Simulation summary

[r²SCAN] O-vacancy defect in an a-Ga-Zn-O film composition of Ga:Zn = 5:1 (atomic), realization no. 7 of the 174-atom cell, electron chemical potential at the CBM, atomic reference ½O2 (remark: a learned potential made the glass; not checked against measurements): formation plus migration energy for long-range diffusion, from the lowest-energy site, charge state +2 = 4.70 eV
[r²SCAN] O vacancy in low-density a-InGaZnO4 (density 5.24 g/cm³), realization no. 2 of the 168-atom cell, electron chemical potential at the CBM, atomic reference ½O2 (remark: a learned potential made the glass; not checked against measurements): formation plus migration energy for long-range diffusion, from the lowest-energy site, charge state +2 = 3.53 eV
[HSE06] oxygen vacancy in amorphous In–Ga–Zn–O (In:Ga:Zn = 1:1:2), realization no. 5 of the 162-atom cell, electron chemical potential at the CBM, atomic reference ½O2 (remark: a learned potential made the glass; not checked against measurements): formation plus migration energy for long-range diffusion, from the lowest-energy site, charge state +2 = 4.11 eV
[HISS] an O vacancy in amorphous In-Ga-Zn oxide (In:Ga:Zn = 1:3:2), 168-atom sample no. 3, Fermi level at the conduction band minimum, against ½O2 (remark: a learned potential made the glass; not checked against measurements): formation plus migration energy for long-range diffusion, from the lowest-energy site, charge state +2 = 5.23 eV
[HSE06 (relaxed in HSE06)] oxygen vacancy in amorphous In–Ga–Zn–O (In:Ga:Zn = 4:1:1), realization no. 6 of the 174-atom cell, electron chemical potential at the CBM, atomic reference ½O2 (remark: a learned potential made the glass; not checked against measurements; the highest saddle's energy is only estimated): formation plus migration energy for long-range diffusion, from the lowest-energy site, charge state +2 = 2.64 eV
[DD-PBE0] oxygen vacancy in amorphous In–Ga–Zn–O (In:Ga:Zn = 5:1:3), realization no. 1 of the 168-atom cell, electron chemical potential at the CBM, atomic reference ½O2 (remark: a learned potential made the glass; not checked against measurements; a lower path may be missing): formation plus migration energy for long-range diffusion, from the lowest-energy site, charge state +2 = 3.29 eV
[r²SCAN] oxygen vacancy in amorphous In–Ga–Zn–O (In:Ga:Zn = 2:3:1), sample mean, EF at the conduction-band edge, referenced to ½O2 (remark: a learned potential made the glass; not checked against measurements): formation plus migration energy for long-range diffusion, from the lowest-energy site, charge state +2 = 3.47 eV
[DD-PBE0] O-vacancy defect in an a-In-Ga-O film composition of In:Ga = 2:1 (atomic), realization no. 4 of the 180-atom cell, electron chemical potential at the CBM, atomic reference ½O2 (remark: a learned potential made the glass; not checked against measurements): formation plus migration energy for long-range diffusion, from the lowest-energy site, charge state +2 = 3.68 eV
[DD-PBE0] oxygen vacancy in amorphous In–Ga–Zn–O (In:Ga:Zn = 1:2:1), realization no. 3 of the 171-atom cell, electron chemical potential at the CBM, atomic reference ½O2 (remark: a learned potential made the glass; not checked against measurements; the highest saddle's energy is only estimated; corrected for the glass's own relaxation): formation plus migration energy for long-range diffusion, from the lowest-energy site, charge state +2 = 5.07 eV
[DD-PBE0] oxygen vacancy in amorphous In–Ga–Zn–O (In:Ga:Zn = 3:1:2), realization no. 2 of the 168-atom cell, electron chemical potential at the CBM, atomic reference ½O2 (remark: a learned potential made the glass; not checked against measurements): formation plus migration energy for long-range diffusion, from the lowest-energy site, charge state +2 = 3.59 eV
[r²SCAN] interstitial H in a non-crystalline In-Ga-Zn mixed oxide (In:Ga:Zn = 4:2:3 by moles of metal), realization no. 4 of the 168-atom cell, electron chemical potential at the CBM, atomic reference ½H2 (remark: a learned potential made the glass; the activation energy is too high, to judge by measurements): formation plus migration energy for long-range diffusion, from the lowest-energy site, charge state +1 = 0.03 eV
[HSE06] interstitial H in a non-crystalline In-Ga-Zn mixed oxide (In:Ga:Zn = 2:1:2 by moles of metal), realization no. 6 of the 161-atom cell, electron chemical potential at the CBM, atomic reference ½H2 (remark: a learned potential made the glass; the activation energy is too high, to judge by measurements): formation plus migration energy for long-range diffusion, from the lowest-energy site, charge state +1 = 0.25 eV
[DD-PBE0] interstitial H in a non-crystalline In-Ga-Zn mixed oxide (In:Ga:Zn = 1:3:6 by moles of metal), realization no. 6 of the 154-atom cell, electron chemical potential at the CBM, atomic reference ½H2 (remark: a learned potential made the glass; the activation energy is too high, to judge by measurements): formation plus migration energy for long-range diffusion, from the lowest-energy site, charge state +1 = 0.89 eV
[HSE06 (relaxed in HSE06)] an O vacancy in amorphous In-Ga oxide (In:Ga = 1:5), 180-atom sample no. 3, Fermi level at the conduction band minimum, against ½O2 (remark: a learned potential made the glass; not checked against measurements; corrected for the glass's own relaxation): formation plus migration energy for long-range diffusion, from the lowest-energy site, charge state +2 = 4.49 eV
[DD-PBE0] hydrogen interstitial in a-Ga2O3, realization no. 4 of the 180-atom cell, electron chemical potential at the CBM, atomic reference ½H2 (remark: a learned potential made the glass; the activation energy is too high, to judge by measurements): formation plus migration energy for long-range diffusion, from the lowest-energy site, charge state +1 = 1.76 eV
[HISS] O-vacancy defect in an a-In-Ga-O film composition of In:Ga = 3:1 (atomic), realization no. 2 of the 180-atom cell, electron chemical potential at the CBM, atomic reference ½O2 (remark: a learned potential made the glass; not checked against measurements; the highest saddle's energy is only estimated): formation plus migration energy for long-range diffusion, from the lowest-energy site, charge state +2 = 4.24 eV
[HSE06] O-vacancy defect in an a-Ga-Zn-O film composition of Ga:Zn = 1:5 (atomic), realization no. 4 of the 150-atom cell, electron chemical potential at the CBM, atomic reference ½O2 (remark: a learned potential made the glass; not checked against measurements): formation plus migration energy for long-range diffusion, from the lowest-energy site, charge state +2 = 4.58 eV
[HSE06] an O vacancy in amorphous In-Zn oxide (In:Zn = 2:1), 168-atom sample no. 2, Fermi level at the conduction band minimum, against ½O2 (remark: a learned potential made the glass; not checked against measurements): formation plus migration energy for long-range diffusion, from the lowest-energy site, charge state +2 = 2.11 eV
[HISS] O-vacancy defect in an a-Ga-Zn-O film composition of Ga:Zn = 1:1 (atomic), sample mean, EF at the conduction-band edge, referenced to ½O2 (remark: a learned potential made the glass; not checked against measurements): formation plus migration energy for long-range diffusion, from the lowest-energy site, charge state +2 = 6.04 eV
[HSE06 (relaxed in HSE06)] a-Ga-Zn-O (Ga:Zn = 1:2) containing an H_i defect, realization no. 3 of the 156-atom cell, electron chemical potential at the CBM, atomic reference ½H2 (remark: a learned potential made the glass; the activation energy is too high, to judge by measurements): formation plus migration energy for long-range diffusion, from the lowest-energy site, charge state +1 = 0.76 eV
[HSE06] amorphous In2O3 with an O vacancy, realization no. 4 of the 180-atom cell, electron chemical potential at the CBM, atomic reference ½O2 (remark: a learned potential made the glass; not checked against measurements; the highest saddle's energy is only estimated): formation plus migration energy for long-range diffusion, from the lowest-energy site, charge state +2 = 2.06 eV
[HISS] an O vacancy in amorphous In-Zn oxide (In:Zn = 1:2), 156-atom sample no. 5, Fermi level at the conduction band minimum, against ½O2 (remark: a learned potential made the glass; not checked against measurements): formation plus migration energy for long-range diffusion, from the lowest-energy site, charge state +2 = 4.21 eV
[r²SCAN] interstitial H in a non-crystalline In-Ga-Zn mixed oxide (In:Ga:Zn = 2:2:1 by moles of metal), realization no. 8 of the 168-atom cell, electron chemical potential at the CBM, atomic reference ½H2 (remark: a learned potential made the glass; the activation energy is too high, to judge by measurements): formation plus migration energy for long-range diffusion, from the lowest-energy site, charge state +1 = 0.18 eV
[r²SCAN] interstitial H in a non-crystalline In-Ga-Zn mixed oxide (In:Ga:Zn = 3:2:1 by moles of metal), realization no. 7 of the 174-atom cell, electron chemical potential at the CBM, atomic reference ½H2 (remark: a learned potential made the glass; the activation energy is too high, to judge by measurements): formation plus migration energy for long-range diffusion, from the lowest-energy site, charge state +1 = 0.00 eV